Simulation summary

Within HSE06, the (100) Zn₂Ag₂Ba surface (I4/mmm) (9.4 Å thick film) is found to have an electronic DOS in a window of about ±0.2 eV centered on the Fermi energy of 0.380 states/eV per atom.

The (100) surface of Cu8Si (I4/mmm) (15.0 Å film) was studied in LDA, where its electronic DOS in a window of about ±0.2 eV centered on the Fermi energy equals 0.286 states/eV per atom.

The (10-10) surface of Y3PdZn3Si2 (P-62m) (11.7 Å film) was studied in HLE17, where its electronic DOS in a window of about ±0.2 eV centered on the Fermi energy equals 0.541 states/eV per atom.

the (0001) Au₂Co₃Ta₂ surface (R-3m) (19.9 Å thick film) was studied in r2SCAN (remark: doubtful: the cells may be in different spin or electronic states, so their differences needn't come from the stated change), where its electronic DOS in a window of about ±0.2 eV centered on the Fermi energy equals 0.746 states/eV per atom.